r2SCAN predicts that the (100) face of Pd-Ag-Ga compound Pd4Ag3Ga (I4/mmm, tetragonal) (6.2 Å film) has a work function Φ of 4.7 eV. LDA predicts that the (100) face of La-Sc-Ga compound LaSc2Ga2 (I4/mmm, tetragonal) (6.6 Å film) has a work function Φ of 3.3 eV. r2SCAN predicts that the (001) face of Rh-Ni-Cu compound RhNi5Cu6 (P2/m, monoclinic) (6.1 Å film) (remark: doubtful) has a work function Φ of 5.0 eV. r²SCAN+SOC predicts that the (10-10) face of tantalum niobium phosphide Ta2NbP3 (R32, rhombohedral) (6.6 Å film) has a work function Φ of 4.3 eV. LDA+SOC predicts that the (10-10) surface of ZrTiMn4 (P-3m1) (4.1 Å film) has a work function Φ of 3.8 eV. r2SCAN gives the (001) face of Pd-Au compound Pd4Au (Immm, orthorhombic) (13.9 Å film) a work function Φ of 4.9 eV. HSE06 gives the (100) face of Au-Al compound Au8Al (C2/m, monoclinic) (4.4 Å film) (remark: doubtful) a work function Φ of 4.8 eV. HISS predicts that the (110) face of Ta-Ru-Co-Ga compound TaRuCoGa (F-43m, cubic) (8.5 Å film) (remark: doubtful) has a work function Φ of 4.5 eV.